{"compound": "bare GaAs(110)", "system": "surface As atom (bonded to 3 Ga, and to Cl of the adsorbate; 0.4 Å below the adsorbate-free surface's top heavy atom) beside reacted Cl2 (split into Cl (on As) and Cl (on Ga)), coverage 0.74 per nm²", "method": "r2SCAN+rVV10", "remark": "other products may be lower", "shortest bond length As-Ga [Å]": 2.45, "longest bond length As-Ga [Å]": 2.56, "bond length As-Cl (to the adsorbate) [Å]": 2.21}